Crystal; Functional; Remark; Result
a single Bi adatom at an A step (with a square microfacet) of Co(0001); transition-state theory on r2SCAN+rVV10 with RPBE's prefactor; "this method missed its lab check on barriers; the prefactor is assumed, and may be tenfold off"; "rate per path of descending the step by exchange (25 °C) 780000 s⁻¹; rate per path of descending the step by exchange (100 °C) 1.3e+07 s⁻¹; rate per path of descending the step by exchange (250 °C) 2.9e+08 s⁻¹; rate per path of descending the step by exchange (400 °C) 1.7e+09 s⁻¹"
single Hf atom adsorbed at an A-type, square-microfaceted step of Pd(111); transition-state theory on r2SCAN+rVV10 with PBEsol's prefactor; "this method missed its lab check on barriers; the adatom is metastable, as it's lower once it enters or rearranges the surface; the slab's magnetism may be an artefact; the prefactor is assumed, and may be tenfold off"; "rate per path of descending the step by exchange (25 °C) 2.4e+08 s⁻¹; rate per path of descending the step by exchange (100 °C) 1.5e+09 s⁻¹; rate per path of descending the step by exchange (250 °C) 1.2e+10 s⁻¹; rate per path of descending the step by exchange (400 °C) 3.9e+10 s⁻¹"
Ir/Ir(111), single adatom at a B-type step with alternating Ir and Ni edge atoms; transition-state theory on PBEsol; "the same calculation in r2SCAN+rVV10 missed its lab check on barriers; the adatom is metastable, as it's lower once it enters or rearranges the surface; the added element's arrangement is assumed; the prefactor is assumed, and may be tenfold off"; "rate per path of descending the step by exchange (25 °C) 1200 s⁻¹; rate per path of descending the step by exchange (100 °C) 88000 s⁻¹; rate per path of descending the step by exchange (250 °C) 1.2e+07 s⁻¹; rate per path of descending the step by exchange (400 °C) 1.9e+08 s⁻¹"
single Ta atom adsorbed at an A-type, square-microfaceted step of Ni(111); transition-state theory on r2SCAN+rVV10 with RPBE's prefactor; "this method missed its lab check on barriers; the adatom is metastable, as it's lower once it enters or rearranges the surface; the prefactor is assumed, and may be tenfold off; only a scale, as the barrier is under 3 kT"; "rate per path of descending the step by exchange (25 °C) 1.2e+12 s⁻¹; rate per path of descending the step by exchange (100 °C) 1.4e+12 s⁻¹; rate per path of descending the step by exchange (250 °C) 1.6e+12 s⁻¹; rate per path of descending the step by exchange (400 °C) 1.8e+12 s⁻¹"
a single Pt adatom at an A step (with a square microfacet) of Ti(0001); transition-state theory on PBEsol; "the same calculation in r2SCAN+rVV10 missed its lab check on barriers; a lower route may have been missed; the program warned about an electronic state; the prefactor is assumed, and may be tenfold off"; "rate per path of descending the step by exchange (25 °C) 79000 s⁻¹; rate per path of descending the step by exchange (100 °C) 2.4e+06 s⁻¹; rate per path of descending the step by exchange (250 °C) 1.2e+08 s⁻¹; rate per path of descending the step by exchange (400 °C) 1.1e+09 s⁻¹"
one Co adatom at the triangular-microfaceted B step of the Ag(111) surface; transition-state theory on PBEsol with r2SCAN+rVV10's prefactor; "the same calculation in r2SCAN+rVV10 missed its lab check on barriers; the prefactor is assumed, and may be tenfold off"; rate per path of descending the step by exchange (25 °C) 7.5e+10 s⁻¹
Cr/Pt(100), single adatom at a close-packed step; transition-state theory on PBEsol with r2SCAN+rVV10's prefactor; "the same calculation in r2SCAN+rVV10 missed its lab check on barriers; the prefactor is assumed, and may be tenfold off"; "rate per path of descending the step by exchange (25 °C) 7400 s⁻¹; rate per path of descending the step by exchange (100 °C) 440000 s⁻¹; rate per path of descending the step by exchange (250 °C) 4.7e+07 s⁻¹; rate per path of descending the step by exchange (400 °C) 6.3e+08 s⁻¹"
Ir/V(110), single adatom at a close-packed step; transition-state theory on PBEsol; "the same calculation in r2SCAN+rVV10 missed its lab check on barriers; the prefactor is assumed, and may be tenfold off"; "rate per path of descending the step by exchange (25 °C) 7.2e+06 s⁻¹; rate per path of descending the step by exchange (100 °C) 8.4e+07 s⁻¹; rate per path of descending the step by exchange (250 °C) 1.4e+09 s⁻¹; rate per path of descending the step by exchange (400 °C) 6.4e+09 s⁻¹"
one In adatom at the triangular-microfaceted B step of the Al(111) surface; transition-state theory on RPBE with r2SCAN+rVV10's prefactor; "the same calculation in r2SCAN+rVV10 missed its lab check on barriers; the prefactor is assumed, and may be tenfold off"; "rate per path of descending the step by exchange (25 °C) 3.8e+08 s⁻¹; rate per path of descending the step by exchange (100 °C) 1.9e+09 s⁻¹; rate per path of descending the step by exchange (250 °C) 1.1e+10 s⁻¹; rate per path of descending the step by exchange (400 °C) 3.1e+10 s⁻¹"
single Pt atom adsorbed at an A-type, square-microfaceted step of Ru(0001); transition-state theory on PBEsol; "the same calculation in r2SCAN+rVV10 missed its lab check on barriers; the prefactor is assumed, and may be tenfold off"; "rate per path of descending the step by exchange (25 °C) 0.083 s⁻¹; rate per path of descending the step by exchange (100 °C) 41 s⁻¹; rate per path of descending the step by exchange (250 °C) 48000 s⁻¹; rate per path of descending the step by exchange (400 °C) 2.4e+06 s⁻¹"
one Fe adatom at the triangular-microfaceted B step of the Au(111) surface; transition-state theory on PBEsol with r2SCAN+rVV10's prefactor; "the same calculation in r2SCAN+rVV10 missed its lab check on barriers; the prefactor is assumed, and may be tenfold off; only a scale, as the barrier is under 3 kT"; "rate per path of descending the step by exchange (25 °C) 1.6e+11 s⁻¹; rate per path of descending the step by exchange (100 °C) 2.9e+11 s⁻¹; rate per path of descending the step by exchange (250 °C) 5.5e+11 s⁻¹; rate per path of descending the step by exchange (400 °C) 7.8e+11 s⁻¹"
single Cr atom adsorbed at an A-type, square-microfaceted step of Rh(111); transition-state theory on r2SCAN+rVV10 with PBEsol's prefactor; "this method missed its lab check on barriers; the slab's magnetism may be an artefact; the prefactor is assumed, and may be tenfold off"; "rate per path of descending the step by exchange (25 °C) 2400 s⁻¹; rate per path of descending the step by exchange (100 °C) 160000 s⁻¹; rate per path of descending the step by exchange (250 °C) 2e+07 s⁻¹; rate per path of descending the step by exchange (400 °C) 2.9e+08 s⁻¹"
a single Ti adatom at a close-packed step of Nb(110); transition-state theory on PBEsol; "the same calculation in r2SCAN+rVV10 missed its lab check on barriers; functionals disagree on its spin; the prefactor is assumed, and may be tenfold off"; "rate per path of descending the step by exchange (25 °C) 2000 s⁻¹; rate per path of descending the step by exchange (100 °C) 120000 s⁻¹; rate per path of descending the step by exchange (250 °C) 1.3e+07 s⁻¹; rate per path of descending the step by exchange (400 °C) 1.8e+08 s⁻¹"
one Zr adatom at the triangular-microfaceted B step of the Cu(111) surface; transition-state theory on PBEsol with r2SCAN+rVV10's prefactor; "the same calculation in r2SCAN+rVV10 missed its lab check on barriers; the adatom is metastable, as it's lower once it enters or rearranges the surface; the prefactor is assumed, and may be tenfold off; only a scale, as the barrier is under 3 kT"; "rate per path of descending the step by exchange (25 °C) 3.9e+11 s⁻¹; rate per path of descending the step by exchange (100 °C) 5.4e+11 s⁻¹; rate per path of descending the step by exchange (250 °C) 7.7e+11 s⁻¹; rate per path of descending the step by exchange (400 °C) 9.5e+11 s⁻¹"